Relaxed structures from a DFT study of these cases:
- a Si dangling bond (backed by three C) with added O near the interface of nitrided SiO2 on the polar faces of 4H-SiC
- a Si dangling bond (backed by three C) near the interface of nitrided SiO2 on the polar faces of 4H-SiC

They can include metastable forms and reference structures, such as a clean host or a free molecule. Learned potentials proposed many of the starting structures, and made any amorphous part.

A periodic cell (C83H2N13O63Si122, charge -1), relaxed in r2SCAN:
283
Lattice="11.0972 0 0 -0.4268 11.089 0 -0.4669 -0.38 26.8402" pbc="T T T"
C 7.993 0.725 0.554
C 2.036 2.078 0.718
C 6.343 6.529 0.743
C 3.294 7.298 0.676
C 0.214 7.961 0.665
C 10.14 2.958 0.804
N 5.015 1.395 0.929
C 1.226 5.073 0.866
N 8.383 8.804 0.883
N 5.415 9.583 0.866
N 2.461 10.268 0.941
N 10.553 10.989 0.899
N 7.105 3.624 0.976
N 4.204 4.3 0.972
N 9.257 5.837 1
Si 9.739 1.154 1.316
Si 5.034 7.868 1.276
Si 2.004 8.565 1.318
Si 10.056 9.304 1.293
Si 7.113 10.026 1.259
Si 1.587 0.342 1.366
Si 6.69 1.921 1.364
Si 3.768 2.606 1.369
Si 0.775 3.35 1.434
Si 8.787 4.152 1.438
Si 5.852 4.793 1.44
Si 2.955 5.53 1.428
Si 8.055 7.09 1.397
Si 4.15 10.775 1.367
Si -0.149 6.265 1.459
C 9.696 1.152 3.218
C 5.005 7.789 3.193
C 2.004 8.512 3.219
C 10.138 9.255 3.207
C 7.142 10.047 3.186
C 1.59 0.396 3.252
C 6.722 1.875 3.25
C 3.725 2.609 3.263
C 0.758 3.351 3.297
C 8.844 4.106 3.303
C 5.868 4.845 3.304
C 2.895 5.58 3.294
C -0.108 6.305 3.311
C 7.99 7.072 3.273
C 4.155 10.751 3.251
Si 6.29 0.158 3.885
Si 3.3 0.887 3.898
Si 0.313 1.623 3.894
Si 8.42 2.371 3.9
Si 5.438 3.107 3.909
Si 2.466 3.846 3.921
Si 10.56 4.58 3.929
Si 7.57 5.345 3.928
Si 4.596 6.079 3.91
Si 1.603 6.803 3.908
Si 9.702 7.555 3.906
Si 6.712 8.314 3.862
Si 3.722 9.022 3.863
Si 0.735 9.755 3.874
Si 8.851 10.505 3.851
C 6.293 0.157 5.783
C 3.305 0.891 5.788
C 0.315 1.626 5.783
C 8.428 2.371 5.79
C 5.446 3.11 5.795
C 2.461 3.851 5.801
C 10.564 4.588 5.806
C 7.574 5.341 5.807
C 4.596 6.079 5.795
C 1.602 6.808 5.796
C 9.704 7.555 5.791
C 6.712 8.3 5.769
C 3.727 9.021 5.768
C 0.744 9.756 5.771
C 8.854 10.501 5.756
Si 1.597 0.391 6.408
Si 9.706 1.132 6.409
Si 6.724 1.88 6.429
Si 3.74 2.617 6.423
Si 0.749 3.354 6.424
Si 8.851 4.102 6.423
Si 5.87 4.84 6.432
Si 2.89 5.58 6.422
Si -0.112 6.322 6.42
Si 7.997 7.067 6.426
Si 5.011 7.801 6.419
Si 2.024 8.531 6.423
Si 10.135 9.277 6.415
Si 7.146 10.018 6.41
Si 4.158 10.747 6.415
C 1.602 0.391 8.286
C 9.709 1.132 8.287
C 6.729 1.886 8.316
C 3.745 2.62 8.298
C 0.749 3.358 8.3
C 8.851 4.108 8.294
C 5.871 4.837 8.316
C 2.894 5.579 8.295
C -0.113 6.327 8.294
C 8.004 7.062 8.316
C 5.012 7.796 8.305
C 2.025 8.531 8.314
C 10.139 9.282 8.304
C 7.148 10.017 8.3
C 4.161 10.748 8.305
Si -0.099 -0.082 8.946
Si 5.019 1.387 8.946
Si 2.042 2.108 8.919
Si 10.114 2.864 8.909
Si 1.18 5.111 8.913
Si 6.292 6.565 8.949
Si 8.433 8.793 8.943
Si 5.441 9.515 8.946
Si 8.008 0.651 8.95
Si 7.162 3.616 8.966
Si 4.164 4.344 8.953
Si 9.292 5.82 8.957
Si 3.306 7.297 8.956
Si 0.311 8.041 8.959
Si 2.45 10.258 8.953
C -0.092 -0.071 10.843
C 8.013 0.655 10.846
C 5.021 1.388 10.833
C 2.046 2.104 10.785
C 10.106 2.866 10.764
C 4.171 4.343 10.847
C 1.184 5.127 10.769
C 6.296 6.563 10.836
C 8.437 8.801 10.829
C 5.438 9.504 10.84
C 2.449 10.254 10.85
C 7.18 3.625 10.866
C 9.301 5.82 10.857
C 3.3 7.286 10.853
C 0.302 8.04 10.857
Si 0.737 3.379 11.26
Si 8.016 7.066 11.436
Si 1.609 0.41 11.512
Si 9.734 1.17 11.478
Si 6.729 1.898 11.464
Si 3.727 2.618 11.468
Si 8.912 4.101 11.544
Si 5.883 4.839 11.487
Si 2.868 5.55 11.495
Si -0.093 6.298 11.534
Si 5.002 7.769 11.485
Si 2.01 8.521 11.477
Si 10.143 9.304 11.478
Si 7.144 10.018 11.461
Si 4.164 10.748 11.457
C 0.695 3.421 12.989
C 6.72 1.906 13.331
C 8.012 7.082 13.282
C 2.008 8.514 13.348
C 4.164 10.735 13.339
C 9.75 1.194 13.378
C 3.722 2.617 13.357
C 5.906 4.846 13.386
C 2.855 5.505 13.412
C 4.981 7.743 13.402
C 10.133 9.337 13.371
C 7.128 10.021 13.352
C 1.615 0.413 13.471
C 8.943 4.108 13.515
C -0.092 6.303 13.458
Si 6.275 0.18 13.944
Si 0.413 1.859 13.934
Si 2.244 3.716 13.92
Si 6.696 8.279 13.929
Si 3.709 9.014 13.921
Si 3.345 0.899 13.989
Si 8.441 2.396 13.99
Si 5.44 3.139 13.991
Si 7.644 5.366 13.965
Si 1.613 6.761 14.039
Si 9.705 7.6 13.95
Si 8.831 10.568 13.967
Si 4.559 5.972 14.054
Si 0.738 9.742 14.062
Si -0.304 4.486 14.329
C 0.97 3.099 15.284
O 3.51 8.991 15.545
O 3.636 0.961 15.615
O 8.385 2.189 15.628
O 7.701 5.678 15.578
N 9.38 7.919 15.63
O 6.721 8.127 15.568
O 8.561 10.745 15.605
N 6.297 0.409 15.689
O 4.537 5.665 15.694
N 5.372 3.1 15.76
N 1.751 6.791 15.799
N 0.741 9.357 15.804
O -0.422 5.213 15.977
Si 7.914 0.74 16.21
Si 7.931 7.194 16.151
Si 5.047 1.455 16.28
Si 2.174 8.408 16.262
H 1.088 2.968 16.36
Si 4.97 4.482 16.734
Si -0.609 8.681 16.684
Si 0.585 6.072 16.904
O -0.08 7.422 17.555
O 7.862 7.123 17.747
O 7.872 0.793 17.795
O 3.861 3.891 17.819
O 6.034 5.168 17.765
O 2.602 8.391 17.802
O 4.853 1.479 17.897
O 9.927 9.596 17.892
O 1.036 5.5 18.436
Si 6.68 6.399 18.58
Si 3.91 2.535 18.715
O 2.41 1.95 18.897
O 5.59 7.56 18.889
O 0.056 0.712 18.976
O 1.812 10.385 19.215
Si 7.53 0.247 19.262
Si 2.307 8.846 19.301
O 5.86 10.287 19.304
Si 9.938 10.399 19.276
Si 1.583 0.742 19.539
O 8.42 10.552 19.73
Si 0.598 6.275 19.839
Si 5.299 8.842 19.829
O 7.388 5.837 19.908
O 1.262 7.777 19.932
O 10.068 6.116 20.012
O 3.709 8.892 20.107
O 7.388 1.584 20.16
O 4.516 2.691 20.204
Si 8.749 5.454 20.682
O -0.451 9.807 20.651
O 8.839 3.821 20.762
O 1.442 0.836 21.169
O 6.027 8.519 21.227
Si 7.859 2.642 21.295
O 1.14 5.648 21.276
Si 5.068 2.539 21.707
O 6.48 3.33 21.82
Si 0.189 10.694 21.865
O 5.411 1.014 22.175
O 8.563 6.025 22.182
O 7.612 10.397 22.183
O 8.594 1.837 22.502
Si 6.589 9.21 22.552
O 3.957 3.062 22.739
O 10.521 0.119 22.811
O 1.235 9.918 22.832
Si 1.269 5.778 22.882
Si 8.95 0.341 23.017
O 1.82 4.369 23.439
Si 7.735 6.545 23.447
O 2.324 6.906 23.385
O 7.362 8.101 23.384
O 5.387 9.833 23.431
Si 5.281 0.251 23.6
O 6.394 5.66 23.653
O -0.099 6.121 23.678
O 3.719 0.203 23.927
Si 3.151 3.66 23.99
Si 2.023 10.345 24.186
O 8.585 0.033 24.583
O 4.569 7.298 24.625
O 4.171 4.674 24.732
Si 2.969 7.489 24.744
O 6.119 0.962 24.814
Si 5.279 5.846 24.799
O 8.643 6.494 24.767
O 2.539 9.019 24.926
O 2.606 2.557 25.042
Si 10.147 6.053 25.055
O 1.504 0.125 25.158
O -0.067 2.142 25.212
O 8.275 2.401 25.356
Si 7.589 0.909 25.53
O 10.028 4.475 25.455
Si 1.415 1.657 25.686
Si 9.744 2.927 25.827
O 2.543 6.675 26.097
O -0.289 7.158 26.087
O 6.098 5.868 26.188
H 0.807 4.696 26.617

A periodic cell (C83H2N13O63Si122, charge -1), relaxed in r2SCAN:
283
Lattice="11.0972 0 0 -0.4268 11.089 0 -0.4669 -0.38 26.8402" pbc="T T T"
C 7.98 0.702 0.543
C 2.021 2.059 0.711
C 3.279 7.287 0.692
C 0.2 7.947 0.682
C 10.123 2.939 0.795
C 6.334 6.514 0.752
N 4.999 1.376 0.921
C 1.209 5.057 0.861
N 8.368 8.785 0.884
N 5.399 9.565 0.864
N 2.443 10.249 0.939
N 10.537 10.97 0.895
N 7.088 3.607 0.969
N 4.187 4.283 0.97
N 9.243 5.822 1.003
Si 9.723 1.134 1.308
Si 5.021 7.852 1.279
Si 1.987 8.55 1.331
Si 10.04 9.288 1.296
Si 7.097 10.006 1.254
Si 1.571 0.324 1.36
Si 6.675 1.901 1.352
Si 3.752 2.587 1.363
Si 0.758 3.331 1.425
Si 8.77 4.134 1.431
Si 5.836 4.775 1.435
Si 2.938 5.513 1.426
Si 8.042 7.075 1.403
Si 4.133 10.756 1.362
Si -0.165 6.249 1.464
C 1.572 0.377 3.247
C 9.678 1.132 3.21
C 6.704 1.854 3.24
C 4.987 7.771 3.194
C 1.986 8.495 3.226
C 10.12 9.237 3.207
C 7.123 10.027 3.182
C 4.136 10.731 3.247
C 3.707 2.589 3.256
C 0.74 3.332 3.289
C 8.825 4.086 3.296
C 5.85 4.826 3.299
C 2.877 5.562 3.291
C -0.125 6.286 3.313
C 7.974 7.055 3.275
Si 8.832 10.485 3.846
Si 6.271 0.138 3.879
Si 3.282 0.867 3.892
Si 0.294 1.603 3.885
Si 8.401 2.351 3.89
Si 5.421 3.087 3.9
Si 2.448 3.827 3.913
Si 10.541 4.559 3.922
Si 7.551 5.327 3.922
Si 4.577 6.061 3.905
Si 1.585 6.785 3.908
Si 9.684 7.536 3.905
Si 6.693 8.296 3.86
Si 3.704 9.004 3.864
Si 0.716 9.737 3.874
C 8.831 10.477 5.75
C 6.271 0.135 5.777
C 3.285 0.87 5.784
C 0.295 1.604 5.774
C 8.407 2.348 5.78
C 5.427 3.09 5.785
C 2.443 3.831 5.793
C 10.543 4.566 5.798
C 7.552 5.322 5.799
C 4.575 6.061 5.789
C 1.583 6.788 5.794
C 9.683 7.534 5.788
C 6.69 8.28 5.765
C 3.706 9.001 5.769
C 0.721 9.734 5.769
Si 1.576 0.367 6.399
Si 9.684 1.107 6.395
Si 6.702 1.856 6.418
Si 3.723 2.597 6.413
Si 0.731 3.332 6.408
Si 8.828 4.081 6.408
Si 5.847 4.821 6.423
Si 2.871 5.56 6.416
Si -0.133 6.301 6.411
Si 7.974 7.048 6.42
Si 4.99 7.782 6.419
Si 2.003 8.511 6.422
Si 10.112 9.255 6.412
Si 7.123 9.996 6.407
Si 4.136 10.726 6.414
C 1.58 0.363 8.276
C 9.685 1.101 8.27
C 6.702 1.859 8.303
C 3.729 2.601 8.287
C 0.732 3.334 8.284
C 8.823 4.085 8.275
C 5.844 4.819 8.306
C 2.874 5.559 8.289
C -0.137 6.306 8.282
C 7.977 7.043 8.306
C 4.989 7.776 8.305
C 2.001 8.51 8.315
C 10.114 9.258 8.301
C 7.123 9.991 8.296
C 4.136 10.724 8.306
Si -0.121 -0.108 8.938
Si 7.981 0.624 8.941
Si 4.993 1.364 8.943
Si 2.03 2.077 8.89
Si 10.089 2.835 8.869
Si 7.126 3.59 8.94
Si 1.16 5.093 8.891
Si 9.264 5.802 8.935
Si 6.269 6.545 8.95
Si 8.407 8.77 8.946
Si 4.141 4.326 8.952
Si 3.283 7.277 8.958
Si 0.288 8.02 8.954
Si 5.417 9.493 8.953
Si 2.427 10.233 8.957
C 2.042 2.067 10.748
C 10.083 2.832 10.713
C 1.162 5.103 10.747
C -0.112 -0.099 10.838
C 7.983 0.627 10.833
C 4.989 1.364 10.834
C 7.133 3.595 10.83
C 9.269 5.798 10.827
C 6.272 6.544 10.837
C 8.411 8.777 10.833
C 5.411 9.482 10.845
C 4.144 4.328 10.856
C 3.274 7.269 10.854
C 0.276 8.016 10.857
C 2.421 10.228 10.864
Si 0.728 3.332 11.157
Si 9.704 1.14 11.444
Si 8.862 4.062 11.443
Si 1.587 0.393 11.508
Si 6.697 1.869 11.451
Si 3.702 2.6 11.469
Si 5.864 4.825 11.491
Si 2.841 5.542 11.495
Si -0.126 6.273 11.492
Si 7.987 7.046 11.455
Si 4.983 7.75 11.507
Si 1.982 8.493 11.493
Si 10.113 9.278 11.483
Si 7.114 9.988 11.484
Si 4.14 10.722 11.472
C 0.731 3.326 12.879
C 9.722 1.165 13.337
C 6.679 1.88 13.316
C 7.999 7.055 13.3
C 3.686 2.611 13.375
C 8.897 4.045 13.352
C 5.902 4.836 13.402
C 2.821 5.504 13.426
C -0.128 6.25 13.438
C 4.958 7.721 13.399
C 1.964 8.488 13.373
C 10.111 9.312 13.386
C 7.105 9.991 13.36
C 4.136 10.711 13.357
C 1.591 0.417 13.495
Si 0.352 1.837 13.902
Si 8.403 2.356 13.93
Si 2.21 3.74 13.893
Si -0.382 4.384 13.902
Si 7.665 5.343 13.936
Si 3.694 8.975 13.935
Si 6.261 0.142 13.958
Si 3.336 0.885 14.012
Si 5.423 3.131 13.997
Si 9.666 7.581 13.956
Si 8.79 10.541 13.954
Si 4.553 5.982 14.064
Si 1.564 6.735 14.083
Si 6.681 8.228 14.108
Si 0.714 9.743 14.075
C 0.73 3.301 15.198
O 7.996 5.399 15.543
O 3.638 0.974 15.639
O 8.387 2.189 15.57
O 3.47 8.964 15.553
O 8.58 10.754 15.591
N 6.302 0.419 15.698
O 4.486 5.652 15.693
N 9.558 7.766 15.666
O 6.656 8.09 15.652
N 5.374 3.106 15.759
N 0.737 9.449 15.829
N 1.626 6.809 15.864
Si 7.926 0.745 16.196
Si 5.062 1.467 16.296
H 0.711 3.28 16.287
Si 2.131 8.45 16.295
Si 8.967 6.343 16.424
Si 5.002 4.505 16.727
O 10.352 5.46 16.71
Si -0.621 8.783 16.7
Si 0.598 6.272 17.174
O 6.119 5.187 17.696
O 0.042 7.706 17.741
O 7.922 0.873 17.779
O 3.917 3.936 17.843
O 8.266 6.755 17.79
O 2.595 8.432 17.826
O 9.76 9.699 17.834
O 4.904 1.517 17.917
Si 6.872 6.374 18.489
O 1.154 5.667 18.606
O 5.946 7.68 18.71
O 0.27 0.666 18.841
Si 3.996 2.593 18.751
O 2.511 1.998 18.976
Si 10.002 10.477 19.218
Si 7.617 0.388 19.276
O 6.019 10.353 19.346
Si 2.465 8.861 19.358
O 2.062 10.429 19.38
Si 1.716 0.749 19.572
Si 5.528 8.843 19.741
O 8.998 -0.236 19.804
O 7.41 5.817 19.921
Si 0.672 6.389 20.013
O 3.938 8.793 20.009
O 7.404 1.738 20.143
O 10.132 6.23 20.12
O 1.43 7.846 20.103
O 4.621 2.804 20.223
O -0.386 9.813 20.563
Si 8.781 5.536 20.726
O 8.915 3.906 20.859
O 1.413 0.87 21.178
O 6.211 8.456 21.154
Si 7.914 2.718 21.335
O 1.183 5.658 21.38
Si 5.125 2.615 21.738
Si 0.202 10.677 21.825
O 6.543 3.383 21.914
O 5.43 1.071 22.157
O 8.554 6.147 22.203
O 7.582 10.435 22.168
O 8.652 1.846 22.495
Si 6.595 9.211 22.507
O 10.519 0.045 22.777
O 3.982 3.117 22.754
O 1.254 9.907 22.795
Si 8.964 0.337 22.997
Si 1.284 5.784 22.98
O 5.303 9.811 23.269
O 2.339 6.921 23.439
Si 5.272 0.241 23.536
O 1.824 4.375 23.537
Si 7.718 6.614 23.478
O 7.329 8.169 23.459
O 6.382 5.712 23.658
O -0.105 6.127 23.725
O 3.71 0.228 23.874
Si 3.176 3.664 24.03
Si 2.026 10.359 24.152
O 8.617 0.022 24.569
O 4.578 7.321 24.698
O 6.13 0.877 24.779
O 4.187 4.685 24.777
Si 5.287 5.865 24.824
O 8.625 6.525 24.796
Si 2.979 7.524 24.785
O 2.559 9.059 24.927
O 1.496 0.132 25.122
O 2.636 2.539 25.063
Si 10.117 6.051 25.084
O -0.063 2.159 25.204
O 8.259 2.375 25.348
Si 7.593 0.871 25.51
O 9.979 4.469 25.457
Si 1.415 1.654 25.676
Si 9.726 2.912 25.818
O 2.513 6.702 26.115
O -0.301 7.146 26.11
O 6.123 5.861 26.202
H 0.787 4.683 26.611

A periodic cell (C83H2N13O63Si122, net moment 1 μB), relaxed in r2SCAN:
283
Lattice="11.0972 0 0 -0.4268 11.089 0 -0.4669 -0.38 26.8402" pbc="T T T"
C 7.981 0.702 0.544
C 2.022 2.059 0.712
C 3.282 7.288 0.692
C 0.204 7.948 0.684
C 10.125 2.939 0.795
C 6.336 6.515 0.753
N 5.001 1.377 0.923
C 1.211 5.058 0.862
N 8.371 8.786 0.886
N 5.402 9.566 0.865
N 2.446 10.249 0.94
N 10.539 10.971 0.896
N 7.09 3.607 0.97
N 4.189 4.284 0.971
N 9.246 5.824 1.005
Si 9.725 1.135 1.306
Si 5.023 7.853 1.278
Si 1.99 8.551 1.33
Si 10.042 9.288 1.293
Si 7.1 10.007 1.252
Si 1.573 0.324 1.359
Si 6.677 1.902 1.35
Si 3.753 2.588 1.36
Si 0.76 3.332 1.423
Si 8.773 4.135 1.429
Si 5.838 4.776 1.434
Si 2.94 5.514 1.424
Si 8.045 7.076 1.401
Si 4.135 10.758 1.36
Si -0.162 6.249 1.463
C 1.575 0.378 3.248
C 9.68 1.133 3.212
C 6.706 1.856 3.241
C 4.99 7.772 3.196
C 1.989 8.497 3.228
C 10.122 9.238 3.208
C 7.125 10.028 3.183
C 4.139 10.733 3.248
C 3.709 2.591 3.257
C 0.742 3.333 3.291
C 8.828 4.087 3.297
C 5.852 4.828 3.3
C 2.879 5.563 3.292
C -0.122 6.287 3.315
C 7.976 7.056 3.276
Si 8.834 10.486 3.843
Si 6.273 0.14 3.876
Si 3.284 0.869 3.889
Si 0.297 1.604 3.883
Si 8.404 2.352 3.887
Si 5.423 3.089 3.897
Si 2.45 3.828 3.911
Si 10.544 4.56 3.92
Si 7.553 5.328 3.919
Si 4.58 6.062 3.902
Si 1.588 6.786 3.905
Si 9.687 7.538 3.902
Si 6.696 8.297 3.857
Si 3.707 9.005 3.861
Si 0.719 9.738 3.871
C 6.273 0.137 5.778
C 3.288 0.873 5.785
C 0.298 1.607 5.775
C 8.409 2.35 5.781
C 5.429 3.093 5.787
C 2.445 3.834 5.795
C 10.546 4.568 5.799
C 7.555 5.324 5.8
C 4.578 6.063 5.791
C 1.586 6.79 5.796
C 9.686 7.536 5.79
C 6.692 8.282 5.767
C 3.709 9.003 5.771
C 0.725 9.736 5.771
C 8.834 10.479 5.751
Si 1.579 0.37 6.395
Si 9.687 1.109 6.39
Si 6.704 1.859 6.412
Si 3.725 2.6 6.409
Si 0.734 3.335 6.405
Si 8.831 4.083 6.403
Si 5.849 4.823 6.418
Si 2.874 5.563 6.413
Si -0.13 6.303 6.407
Si 7.976 7.049 6.413
Si 4.992 7.784 6.413
Si 2.006 8.513 6.418
Si 10.115 9.258 6.406
Si 7.126 9.998 6.401
Si 4.139 10.729 6.409
C 1.583 0.366 8.277
C 9.688 1.105 8.271
C 6.704 1.863 8.304
C 3.731 2.604 8.289
C 0.735 3.338 8.287
C 8.826 4.088 8.276
C 5.846 4.822 8.308
C 2.877 5.564 8.295
C -0.134 6.309 8.284
C 7.98 7.045 8.308
C 4.992 7.779 8.307
C 2.005 8.512 8.32
C 10.118 9.261 8.302
C 7.126 9.995 8.297
C 4.138 10.728 8.308
Si -0.118 -0.105 8.931
Si 7.985 0.63 8.931
Si 4.996 1.367 8.938
Si 2.033 2.08 8.887
Si 10.092 2.838 8.865
Si 7.129 3.593 8.934
Si 4.143 4.327 8.947
Si 1.162 5.096 8.89
Si 9.267 5.804 8.927
Si 6.271 6.547 8.94
Si 0.291 8.022 8.949
Si 8.411 8.773 8.934
Si 5.419 9.497 8.943
Si 3.289 7.281 8.956
Si 2.429 10.237 8.953
C 2.043 2.07 10.75
C 10.086 2.837 10.715
C -0.11 -0.096 10.838
C 7.987 0.635 10.829
C 4.991 1.367 10.835
C 7.136 3.599 10.83
C 1.164 5.109 10.753
C 9.273 5.799 10.829
C 6.274 6.546 10.839
C 8.414 8.78 10.828
C 5.414 9.488 10.846
C 4.145 4.33 10.858
C 3.281 7.273 10.871
C 0.279 8.019 10.86
C 2.423 10.231 10.866
Si 0.73 3.337 11.156
Si 9.708 1.146 11.438
Si 6.698 1.874 11.445
Si 8.864 4.063 11.439
Si 7.992 7.046 11.428
Si 1.588 0.397 11.504
Si 3.703 2.601 11.466
Si 5.862 4.823 11.483
Si 2.843 5.541 11.496
Si -0.123 6.278 11.49
Si 4.992 7.757 11.491
Si 1.983 8.5 11.493
Si 10.117 9.282 11.475
Si 7.122 10.002 11.454
Si 4.139 10.729 11.466
C 0.732 3.332 12.881
C 9.724 1.173 13.336
C 6.682 1.883 13.314
C 8.001 7.051 13.289
C 7.112 10.006 13.342
C 3.686 2.613 13.377
C 8.899 4.049 13.356
C 5.9 4.833 13.4
C 2.821 5.507 13.432
C -0.132 6.255 13.45
C 4.959 7.725 13.434
C 1.965 8.49 13.378
C 10.109 9.313 13.385
C 4.135 10.715 13.357
C 1.589 0.419 13.497
Si 0.356 1.841 13.905
Si 8.404 2.358 13.932
Si 2.21 3.739 13.898
Si -0.379 4.384 13.91
Si 7.659 5.328 13.93
Si 3.679 8.995 13.947
Si 8.803 10.557 13.948
Si 6.255 0.157 13.956
Si 3.332 0.891 14.014
Si 5.421 3.127 13.999
Si 9.669 7.587 13.956
Si 6.719 8.26 13.964
Si 4.548 5.96 14.074
Si 1.565 6.738 14.09
Si 0.71 9.748 14.075
C 0.731 3.301 15.203
O 7.961 5.42 15.541
O 3.636 0.971 15.64
O 8.389 2.188 15.572
O 6.625 8.126 15.585
O 3.462 8.967 15.566
O 8.561 10.743 15.583
N 6.3 0.414 15.696
O 4.517 5.664 15.707
N 9.46 7.79 15.671
N 5.374 3.103 15.76
N 0.709 9.434 15.823
N 1.624 6.809 15.868
Si 7.921 0.749 16.202
Si 5.057 1.464 16.302
H 0.715 3.275 16.292
Si 2.113 8.452 16.305
Si 8.962 6.318 16.436
Si 5.004 4.494 16.742
O 10.354 5.46 16.678
Si 10.444 8.79 16.706
Si 0.598 6.267 17.178
O 6.119 5.172 17.714
O 0.005 7.693 17.72
O 7.914 0.863 17.781
O 3.91 3.928 17.841
O 8.243 6.74 17.786
O 2.566 8.439 17.832
O 9.733 9.698 17.84
O 4.902 1.514 17.92
Si 6.869 6.349 18.527
O 1.143 5.666 18.605
O 5.954 7.671 18.706
O 0.279 0.647 18.826
Si 3.992 2.587 18.762
O 2.508 1.991 18.977
Si 9.998 10.477 19.228
Si 7.612 0.386 19.287
O 6.022 10.339 19.341
Si 2.458 8.858 19.373
O 2.074 10.428 19.403
Si 1.714 0.744 19.581
Si 5.53 8.832 19.749
O 8.998 -0.225 19.81
O 7.415 5.803 19.946
Si 0.668 6.378 20.027
O 3.939 8.768 20
O 7.395 1.739 20.142
O 10.128 6.217 20.12
O 1.416 7.839 20.099
O 4.622 2.806 20.225
O -0.387 9.809 20.563
Si 8.789 5.521 20.753
O 8.919 3.892 20.87
O 1.393 0.873 21.179
O 6.212 8.442 21.156
Si 7.91 2.709 21.345
O 1.183 5.649 21.387
Si 5.122 2.613 21.746
Si 0.197 10.672 21.832
O 6.541 3.382 21.916
O 5.43 1.069 22.156
O 8.564 6.141 22.22
O 7.579 10.423 22.164
O 8.646 1.832 22.497
Si 6.591 9.202 22.513
O 10.513 0.03 22.783
O 3.976 3.116 22.754
O 1.257 9.905 22.792
Si 8.958 0.323 23.002
Si 1.285 5.779 22.99
O 5.297 9.807 23.263
O 2.341 6.918 23.438
Si 5.27 0.238 23.536
O 1.822 4.371 23.545
Si 7.72 6.609 23.493
O 7.327 8.162 23.463
O 6.387 5.703 23.663
O -0.106 6.127 23.727
O 3.708 0.228 23.87
Si 3.176 3.66 24.036
Si 2.027 10.356 24.153
O 8.609 0.009 24.571
O 4.582 7.317 24.693
O 6.128 0.872 24.779
O 4.189 4.68 24.779
Si 5.288 5.86 24.826
O 8.627 6.528 24.81
Si 2.984 7.522 24.785
O 2.563 9.056 24.926
O 1.495 0.128 25.122
O 2.64 2.533 25.067
Si 10.12 6.049 25.09
O -0.062 2.155 25.204
O 8.262 2.368 25.346
Si 7.591 0.867 25.511
O 9.979 4.466 25.457
Si 1.416 1.65 25.676
Si 9.728 2.909 25.816
O 2.519 6.701 26.116
O -0.294 7.144 26.114
O 6.124 5.86 26.204
H 0.789 4.684 26.612
